Simulation summary

orthorhombic InS₃SeSmSr [Pnma, no. 62] / r2SCAN+rVV10 / G-modulus: 16 GPa / modulus of elasticity: 43 GPa
tetragonal AgBaFTe [P4/nmm, no. 129] / r2SCAN+rVV10 / G-modulus: 19 GPa / modulus of elasticity: 49 GPa
cubic Gd₄IrTe₃ [I4̄3m, no. 217] / r2SCAN+rVV10 / G-modulus: 33 GPa / modulus of elasticity: 83 GPa
hexagonal NZnZr₂ [P6₃/mmc, no. 194] / DFT-r2SCAN / G-modulus: 81 GPa / modulus of elasticity: 203 GPa
monoclinic Ba₃Cu₈KS₈ [Pm, no. 6] / DFT-r2SCAN / G-modulus: 29 GPa / modulus of elasticity: 74 GPa
hexagonal Al₅GeSr₅ [P6̄m2, no. 187] / r2SCAN+rVV10 / G-modulus: 24 GPa / modulus of elasticity: 60 GPa
orthorhombic CsGa₂Sb₂Zr₄ [Cmmm, no. 65] / DFT-r2SCAN / G-modulus: 39 GPa / modulus of elasticity: 97 GPa
Na2Li3Fe5O10 [P21/m] / r2SCAN+U+rVV10 / G-modulus: 83 GPa / modulus of elasticity: 206 GPa
cubic Pd₁₆Si₇Ta₆ [Fm3̄m, no. 225] / DFT-r2SCAN / G-modulus: 73 GPa / modulus of elasticity: 197 GPa
tetragonal As₃ScZr₂ [P4/nmm, no. 129] / DFT-r2SCAN / G-modulus: 67 GPa / modulus of elasticity: 167 GPa
orthorhombic Cu₂NiSr₃ [Cmcm, no. 63] / DFT-PBEsol / G-modulus: 18 GPa / modulus of elasticity: 45 GPa
trigonal BiI₃LaSb [P3, no. 143] / r2SCAN+rVV10 / G-modulus: 4 GPa / modulus of elasticity: 12 GPa
monoclinic H₂KNaTe₂Zn₂ [P2₁/m, no. 11] / r2SCAN+rVV10 / G-modulus: 10.6 GPa / modulus of elasticity: 25.9 GPa
cubic CTi₃Zn [Pm3̄m, no. 221] / DFT-r2SCAN / G-modulus: 117 GPa / modulus of elasticity: 282 GPa
tetragonal Mg₇NiO₈ [P4/mmm, no. 123] / r2SCAN+U / G-modulus: 132 GPa / modulus of elasticity: 315 GPa
rhombohedral Cu₃N₁₂Zr₈ [R3̄m, no. 166] / DFT-PBEsol / G-modulus: 40 GPa / modulus of elasticity: 111 GPa
triclinic Bi₂MoO₁₄V₂W [P1̄, no. 2] / r2SCAN+rVV10 / G-modulus: 42 GPa / modulus of elasticity: 104 GPa
tetragonal LaPt₂Si₂ [P4/nmm, no. 129] / DFT-r2SCAN / G-modulus: 57 GPa / modulus of elasticity: 151 GPa
orthorhombic B₂CSc [Pbam, no. 55] / DFT-r2SCAN / G-modulus: 164 GPa / modulus of elasticity: 386 GPa
monoclinic CsP₂Si₃ [C2/m, no. 12] / r2SCAN+rVV10 / G-modulus: 34 GPa / modulus of elasticity: 83 GPa
orthorhombic CsGeHfN₃Sc₃ [Cmcm, no. 63] / DFT-PBEsol / G-modulus: 34 GPa / modulus of elasticity: 79 GPa
Ir2Au4Be3 [I4/mmm] / DFT-r2SCAN / G-modulus: 55 GPa / modulus of elasticity: 150 GPa
HfTiGe2SbTe [P4/nmm] / r2SCAN+rVV10 / G-modulus: 77 GPa / modulus of elasticity: 185 GPa
orthorhombic In₄MgN₄O [Pmc2₁, no. 26] / r2SCAN+rVV10 / G-modulus: 53 GPa / modulus of elasticity: 140 GPa
WO3 [I23] / r2SCAN+U / G-modulus: 30 GPa / modulus of elasticity: 73 GPa
orthorhombic PdSeSr [Cmcm, no. 63] / DFT-r2SCAN / G-modulus: 19 GPa / modulus of elasticity: 49 GPa
tetragonal Ge₈Ir₈K₃NaZn₄ [P4mm, no. 99] / r2SCAN+rVV10 / G-modulus: 35 GPa / modulus of elasticity: 86 GPa
orthorhombic AlAs₄Li [F222, no. 22] / r2SCAN+rVV10 / G-modulus: 21 GPa / modulus of elasticity: 54 GPa
orthorhombic BaRuO₃ (barium ruthenium trioxide) [Cmcm, no. 63] / DFT-r2SCAN / G-modulus: 73 GPa / modulus of elasticity: 187 GPa
orthorhombic GeSe (germanium(II) selenide) [Pnma, no. 62] / DFT (LDA) / G-modulus: 20 GPa / modulus of elasticity: 50 GPa
glaserite-type K₃O₈ScV₂ / DFT-r2SCAN / G-modulus: 34 GPa / modulus of elasticity: 85 GPa
monoclinic RhSeSi [P2₁/c, no. 14] / DFT-r2SCAN / G-modulus: 79 GPa / modulus of elasticity: 200 GPa